Computed values

At the optB88-vdW//rev-vdW-DF2 level, the reaction PtO(acac)* → Pt(acac)* + O* on Pt(111) (acac: acetylacetonate) (remark: the same calculation in rev-vdW-DF2 missed its lab check) shows a forward activation barrier from the adsorbed reactant of 0.65 eV.

At the r2SCAN+rVV10 level, the reaction Ru(tmm)(CO)3 → C7H5O3Ru* + H* (by C-H scission; Ru(tmm)(CO)3 = tricarbonyl(trimethylenemethane)ruthenium) at a full inhibitor layer of trimethoxy(propyl)silane (bound by Si(nPr)(OMe)3 → SiC5H13O2* + CH2O* + ½ H2; 2.0 per nm²) on clean W(110) surface (slab cell with a surface area of 1.48 nm²) (remark: not checked against measurements; the inhibitors move aside, over an unknown barrier) shows a reaction energy from the separated reactants to the adsorbed products of 0.18 eV.